Computed values

Task: estimate the rev-vdW-DF2//r2SCAN+rVV10 result for 2,2,6,6-tetramethyl-3,5-heptanedione (enol) adsorbed on hydroxylated monoclinic HfO2(-111), with 2.3 terminal OH and 2.3 bridging OH per nm² (molecularly adsorbed at 0.57 per nm²) (remark: not checked against measurements; at best metastable, as a reacted form is lower in r2SCAN+rVV10).
Answer: adsorption energy (negative if bound) -1.38 eV

Q: What does ωB97M-V//r2SCAN+rVV10 give for Zr(NEtMe)4 adsorbed on dried amorphous SiO2, with strained, exposed Si and 1.4 free OH per nm² (coverage 0.69 per nm², intact) (remark: the same calculation in r2SCAN+rVV10 missed its lab check; one small patch, and a learned potential made the glass; the surface is metastable, as it has a lower form; at best metastable, as a reacted form is lower in r2SCAN+rVV10)?
A: The adsorption energy (negative if bound) is -2.99 eV.

Task: estimate the ωB97M-V//r2SCAN+rVV10 result for SiH4 on a fluorinated β-Ga2O3(010) slab with 2.9 terminal and 8.7 bridging F per square nanometre (molecularly adsorbed at 0.73 per nm²) (remark: not checked against measurements; the surface is metastable, as it has a lower form).
Answer: adsorption energy (negative if bound) -0.59 eV

Q: What does r2SCAN+rVV10//rev-vdW-DF2 give for AlH2(dmap) adsorbed on Cu(111) (dmap: 1-dimethylamino-2-propoxide) (remark: the same calculation in rev-vdW-DF2 missed its lab check; some starts fell apart, so it may be short-lived)?
A: The adsorption energy (negative if bound) is -2.13 eV and the formation energy (against Al(s), CH4(g), H2O(g), NH3(g) and H2(g)) is 2.17 eV.

Q: What does RPA@PBEsol//r2SCAN+rVV10 give for TiCl4 on a-Al2O3 with 7.2 F per nm² (molecularly adsorbed at 0.90 per nm²) (remark: not checked against measurements; partly dissociated, with a bond stretched by over 18%; one small patch, and a learned potential made the glass; the surface is metastable, as it has a lower form; a bond of the surface opens)?
A: The adsorption energy (negative if bound) is -1.34 eV.

Task: estimate the rev-vdW-DF2 result for Ru(Me-amd)2(CO)2 adsorbed on Ru(0001) precovered with 12.6 Si per nm² (1.59 nm² cell, Me-amd: N,N'-dimethylacetamidinate) (remark: this method missed its lab check on clean surfaces; the surface itself rearranges; an adsorbed state may be short-lived; the layer has a lower arrangement that the search missed; the search may have missed a lower arrangement of the layer).
Answer: adsorption energy (negative if bound) -0.89 eV

Task: estimate the rev-vdW-DF2//r2SCAN+rVV10 result for CF2 adsorbed on Si(111)-(1×1)-Cl with monolayer Cl termination of the top Si atoms (molecularly adsorbed at 0.87 per nm²) (remark: not checked against measurements; at best metastable, as a reacted form is lower in r2SCAN+rVV10).
Answer: adsorption energy (negative if bound) -0.11 eV

Q: What does HSE06-D3//r2SCAN+rVV10 give for TiBr4 on Si0.5Ge0.5(100)-(2×1):H, one H on every dimer atom (molecularly adsorbed at 0.82 per nm²) (remark: not checked against measurements; one random arrangement of the alloy)?
A: The adsorption energy (negative if bound) is -0.67 eV.

Q: What does rev-vdW-DF2 give for CH3CCH adsorbed on Al-terminated γ-TiAl(110) (remark: this method missed its lab check)?
A: The adsorption energy (negative if bound) is -2.48 eV and the formation energy (against CH4(g) and H2(g)) is 2.35 eV.

Task: estimate the rev-vdW-DF2 result for AlH(CH3)Br on Al/Sc-terminated Al3Sc(111) (remark: this method missed its lab check; some starts fell apart, so it may be short-lived).
Answer: adsorption energy (negative if bound) -1.80 eV and formation energy (against Al(s), HBr(g), CH4(g) and H2(g)) -1.81 eV

Task: estimate the rev-vdW-DF2 result for NO adsorbed on Ir(111) precovered with 9.7 O per nm² (1.03 nm² cell) (remark: this method missed its lab check on clean surfaces; the layer rearranges into a higher form than its reference, and a lower one may exist; the search may have missed a lower arrangement of the layer).
Answer: adsorption energy (negative if bound) -1.47 eV and change in adsorption energy from the clean surface (positive if weaker) 0.77 eV

Task: estimate the rev-vdW-DF2 result for Cl adatom on clean TaC(100) (θ = 0.78 nm⁻²) (remark: the same calculation in r2SCAN+rVV10 missed its lab check).
Answer: adsorption energy (negative if bound) -3.88 eV and adsorption energy (against half a free Cl2 molecule) -2.47 eV